At the HSE06-D3(BJ)//r2SCAN+rVV10 level, the ligand transfer F* + Zn(CH3)2 → CH3* + ZnF(CH3), which hands CH3 to a top Hf atom (originally bonded to 5 F and 3 O) on F-terminated m-HfO2(-111) (18.3 F nm⁻²) (1.31 nm^2 surface supercell) (remark: not checked against measurements; the starting site has a lower form; the surface is metastable, as it has a lower form) shows a ΔE_ads before reaction (negative if bound) of -0.51 eV, a ΔE_rxn (separated reactants → separated products) of 1.13 eV, an E(adsorbed products) − E(separated reactants) of -0.71 eV and a desorption energy (E_des) of the gas-phase product of 1.84 eV.
According to RPBE//r2SCAN+rVV10, the etch step (*Si)2(*SiF)SiF + HF(g) → (*Si)2SiF2 + *SiHF (HF breaking the Si-Si dimer bond; doped with P; P in place of a subsurface Si, two bonds from the site) on (2×1) Si(100) with one fluorine atom chemisorbed on each atom of the surface dimers (supercell cross-section 1.18 nm²) (remark: not checked against measurements; a state is metallic, and so sensitive to the k-mesh) has a ΔE_ads prior to reaction (< 0 when bound) of -0.01 eV.
At the HSE06-D3(BJ)//r2SCAN+rVV10 level, the reaction GeH4(g) → GeH3* + H* (dissociative adsorption; GeH3 goes to the Ge atom and H to the Sn atom) at the two atoms of one dimer (bare Ge and bare Sn) on otherwise hydrogen-terminated Ge(001) 2x1 surface (periodic surface cell, 2.56 nm²) (remark: not checked against measurements) shows an adsorption energy of the reactant before it reacts (negative values mean binding) of -0.49 eV and a best-site reaction energy, separated reactants to product (best of the sites found) of -1.66 eV.
At the HSE06-D3(BJ)//r2SCAN+rVV10 level, the reaction H2O(g) + H* → OH* + H2(g) (exchange with a surface group; the molecule's H atom bonds to the surface group's H atom, and the rest of the molecule stays on the surface) at a surface Ga atom on GaN (0001) face covered with adsorbed hydrogen (fractional H surface coverage 0.75, slab supercell with 1.05 nm² surface area per side) (remark: not checked against measurements) shows an adsorption energy of the reactant before it reacts (negative values mean binding) of -1.34 eV, a ΔE_rxn from the separated reactants to the separated products of -0.29 eV, a reaction energy excluding product desorption (separated reactants to adsorbed products) of -0.53 eV and an E_des of the gaseous product of 0.24 eV.
According to RPBE//r2SCAN+rVV10, the etch step (*O)SiF3 + HF(g) → *OH + SiF4(g) (HF breaking the last Si-O back bond; once the site has reacted with 1 HF) on fluorine-terminated (0001) surface of α-quartz SiO2 (9.7 F atoms per nm²) (supercell cross-section 1.44 nm²) (remark: not checked against measurements) has a ΔE_ads prior to reaction (< 0 when bound) of -0.01 eV, a ΔE (separated reactants → separated products) of -0.73 eV, a final-state energy relative to the separated reactants (products still adsorbed) of -0.54 eV and a desorption energy of the gas-phase product of -0.19 eV.
According to r2SCAN+rVV10, the etch step (*N)2(*NH)SiF + HF(g) → (*N)(*NH)SiF2 + *NH (HF breaking the Si-N back bond (to *N), with a neighbouring group of the surface as the proton's relay) on β-Si3N4(0001) with surface densities of 6.0 NH2/nm² and 6.0 NH/nm² (1.50 nm^2 surface supercell) (remark: not checked against measurements) has a ΔE_ads before reaction (negative if bound) of -0.82 eV, an energy of the product relative to the separated reactants of 0.01 eV and a minimum ΔE_rxn over the sites sampled (separated reactants → product) of -0.34 eV.
At the RPBE//r2SCAN+rVV10 level, the etch step NF3(g) → 2 F (each on 1 Ti) + NF (on 2 Ti) (NF3 breaking its N-F bond) on pristine TiN(100) surface (1.16 nm^2 surface supercell) (remark: not checked against measurements) shows a ΔE_ads before reaction (negative if bound) of 0.16 eV and an energy of the product relative to the separated reactants of -6.01 eV.
At the r2SCAN+rVV10 level, the reaction C2H2(g) → C2H2* (addition to dangling bonds; one C atom bonds to each site) at the two atoms of one dimer (bare Ge and bare Ge) on otherwise H-covered Si(001)-2×1 (2.36 nm² cell) (remark: not checked against measurements) shows an adsorption energy of the reactant before it reacts (negative values mean binding) of -0.51 eV and an E(product) − E(separated reactants) of -2.19 eV.
At the rev-vdW-DF2//r2SCAN+rVV10 level, the reaction SiHCl3(g) → SiHCl2* + Cl* (dissociative adsorption) at the two atoms of one dimer (bare Si and bare Si) on Si(001)-(2×1) with H on the surrounding sites and one subsurface Sb atom right under the reaction site (periodic surface cell, 2.36 nm²) (remark: not checked against measurements) shows an adsorption energy of the reactant before it reacts (negative values mean binding) of -0.39 eV and an E(product) − E(separated reactants) of -1.48 eV.
According to r2SCAN+rVV10, the etch step CCl4(g) → CCl3 (near the surface, with no covalent bond to it) + Cl (on 1 Al), where the CCl3 is held as a cation (CCl4 breaking its C-Cl bond) on bare alpha-Al2O3(0001) (1.37 nm^2 surface supercell) (remark: not checked against measurements) has a ΔE_ads before reaction (negative if bound) of -0.74 eV.
According to rev-vdW-DF2//r2SCAN+rVV10, the reaction GeH4(g) → GeH3* + H* (dissociative adsorption) at neighbouring atoms of two dimers in one row (bare Ge and bare Ge) on clean Ge(001)-2×1 (2.56 nm² cell) (remark: not checked against measurements) has an adsorption energy of the reactant before it reacts (negative values mean binding) of -0.31 eV and an E(product) − E(separated reactants) of -1.12 eV.
At the rev-vdW-DF2//r2SCAN+rVV10 level, the ligand transfer F* + Sn(acac)2 → acac* + SnF(acac), which hands acac to a top Zn atom (originally bonded to 4 F and 1 O) on fluorinated wurtzite ZnO(10-10) with 11.9 F/nm² (1.34 nm^2 surface supercell) (remark: not checked against measurements; the surface is metastable, as it has a lower form) shows a ΔE_ads before reaction (negative if bound) of -1.37 eV, an E(adsorbed products) − E(separated reactants) of -1.79 eV and a reaction energy from the separated reactants to the separated products, in the surface's lowest form found of -0.75 eV.
According to rev-vdW-DF2//r2SCAN+rVV10, the ligand transfer F* + AlCl(CH3)2 → Cl* + AlF(CH3)2, which hands Cl to a top Ga atom (originally bonded to 6 F) on hexacoordinate site on the (01-12) face of GaF3 (2.01 nm^2 surface supercell) (remark: not checked against measurements) has a ΔE_ads before reaction (negative if bound) of -2.20 eV, a ΔE_rxn (separated reactants → separated products) of -0.48 eV, an E(adsorbed products) − E(separated reactants) of -2.70 eV and a desorption energy (E_des) of the gas-phase product of 2.22 eV.
According to rev-vdW-DF2//r2SCAN+rVV10, the etch step CF4(g) → CF3 (on 1 Si and 1 Ti) + F (on 1 Ti) (CF4 breaking its C-F bond) on bare C54-TiSi2(001) (1.57 nm² cell) (remark: not checked against measurements; the surface is metastable, as it has a lower form) has a ΔE_ads before reaction (negative if bound) of -0.22 eV and an energy of the product relative to the separated reactants of -2.57 eV.
According to ωB97M-V//r2SCAN+rVV10, the ligand transfer F* + SiCl4 → Cl* + SiFCl3, which hands Cl to a top Ti atom (originally bonded to 4 O and 2 F) on fluorinated anatase TiO2(101), with 10.3 F per nm² (1.16 nm² cell) (remark: not checked against measurements) has a ΔE_ads before reaction (negative if bound) of -0.37 eV, a ΔE_rxn (separated reactants → separated products) of -0.28 eV, an E(adsorbed products) − E(separated reactants) of -0.65 eV and a desorption energy (E_des) of the gas-phase product of 0.37 eV.
According to HSE06-D3(BJ)//r2SCAN+rVV10, the etch step (*N)(*O)2SiF + HF(g) → (*O)2SiF2 + *NH (HF breaking the Si-N back bond, with a neighbouring group of the surface as the proton's relay) on amorphous Si2N2O with 1.7 NH2, 3.4 OH and 3.4 NH per nm² (at the Si that starts bonded to F at 1.59, O at 1.62, O at 1.62 and N at 1.70 Å, whose 1.70 Å bond breaks, 1.18 nm² cell) (remark: not checked against measurements; one patch of a glass that a learned potential made; one site of one small amorphous model; the surface is metastable, as it has a lower form) has a ΔE_ads prior to reaction (< 0 when bound) of -0.51 eV.